| crystal | space group | case | theory | remark | result |
|---|---|---|---|---|---|
| SrCd$_{5}$Bi$_{4}$ | #164 | +1% uniaxial strain along [11-20], other dimensions held | vdW-DF | - | density of states within about 0.2 eV of the Fermi level 0.273 states/eV per atom |
| BaAg$_{2}$SnSe$_{3}$Te | #1 | - | vdW-DF2 | doubtful: the gap is so narrow that the bands may be inverted | mean electron effective mass 0.24 m_e |
| ZrNi$_{2}$Ge | #194 | - | DFT-r2SCAN | - | lattice constant a 4.029 Å; lattice constant c 8.104 Å; density 8.198 g/cm³; mean distance to the nearest neighbour 2.490 Å; shortest distance from Ni to its first shell of neighbours 2.426 Å; longest distance from Ni to its first shell of neighbours 2.714 Å |
| Hf2FeCo6 | C2/m | - | DFT-PBEsol | - | formation energy -0.27 eV/atom |
| ethenetetracarbonitrile | #14 | -0.8% biaxial strain in the (010) plane | rev-vdW-DF2 | doubtful | hole mass (harmonic mean over directions) 1.939 m_e |
| Mg2Al | Cmcm | - | revTPSS | - | volume 20.1 Å³/atom |
| Mn$_{2}$Co$_{3}$Ga | #65 | - | optPBE-vdW | - | calculated band gap 0.00 eV |
| Mg$_{4}$Pb$_{3}$S$_{6}$Se | #160 | - | vdW-DF3-opt1 | - | volume 27.4 Å³/atom |
| CoRu$_{6}$ | #166 | - | DFT-PBEsol | - | volume 13.0 Å³/atom |
| Pt3Ag5 | P4/mmm | - | vdW-DF-cx | doubtful | density of states within about 0.2 eV of the Fermi level 0.732 states/eV per atom |
| ordered GeSe$_{0.25}$Te$_{0.75}$ | #6 | - | DFT (LDA) | doubtful: the cells may differ in a second way, such as a distortion that only some of them made, so their differences needn't come from the stated change | mean electron effective mass 0.22 m_e |
| CdBi$_{2}$O$_{6}$ | #162 | - | DFT-r2SCAN | - | density 8.133 g/cm³; mean distance to the nearest neighbour 2.145 Å; lattice constant a 5.556 Å; lattice constant c 4.783 Å; mean distance from the Cd site to its 6 nearest neighbours 2.346 Å |
| Zr4Co | Ibam | - | EAM (force field) | without LO-TO splitting | highest zone-center phonon frequency 251 cm-1 |
| WCo$_{2}$ | #12 | - | optB86b-vdW | - | density of states within about 0.2 eV of the Fermi level 1.106 states/eV per atom |
| Ga$_{6}$PAs$_{5}$ | #8 | - | PET-OMat-S (machine-learned potential) | - | volume 23.3 Å³/atom |
| Hg4CdSe4Te | Imm2 | - | Stillinger-Weber (force field) | - | volume 29.2 Å³/atom |